DFT results

formula & symmetry & method & calculated mismatch between 1.7 eV and the gap by G0W0 with spin-orbit coupling [eV] \\
\hline
BaCdSbH & P3m1 & derived from G0W0@r2SCAN (with r2SCAN's spin-orbit coupling added) & 0.13 \\
anti-K2NiF4-type Ba$_{4}$As$_{2}$O & - & derived from G0W0@r2SCAN (with r2SCAN's spin-orbit coupling added) & 0.16 \\
cadmium diarsenide & Pna2$_{1}$ & derived from G0W0@r2SCAN (with r2SCAN's spin-orbit coupling added) & 0.05 \\
MgSnP2 & I-42d & derived from G0W0@r2SCAN (with r2SCAN's spin-orbit coupling added) & 0.68 \\